DFT results

orthorhombic nickel telluride (NiTe) (space group Cmcm, no. 63) by PBEsol → density of states within about 0.4 eV of the Fermi level 0.615 states/eV per atom